compound, system, method, remark, formation energy of the Ir vacancy [eV]
Ir self-diffusion along the coincidence interface of Ir(111) with bcc Ta(110), "matched at 6:5 surface cells, rotated by 19.5°, Ta strained by 0.8% and -1.3%", DFT (r2SCAN), "this method missed its lab check; an idealized interface; metastable, as the host can rebuild around the defect", 1.45